[r2SCAN+rVV10] wurtzite beryllium selenide(10-10), against: CdTe: semilocal ionisation energy = 6.11 eV, semilocal electron affinity = 2.47 eV
[r2SCAN+rVV10] HgOS(100) in #4 (remark: a learned potential puts a cut that couldn't be used 0.21 J/m² lower; the crystal distorts in a learned potential): semilocal ionisation energy = 6.52 eV, semilocal electron affinity = 5.25 eV
[r2SCAN+rVV10] Pb2OIF(011) in #67, atoms: as cut, against: water: semilocal ionisation energy = 5.54 eV, semilocal electron affinity = 3.05 eV
[r2SCAN] Li2VF6 in C2/m, (20-1) surface: semilocal ionisation energy = 7.19 eV, semilocal electron affinity = 6.48 eV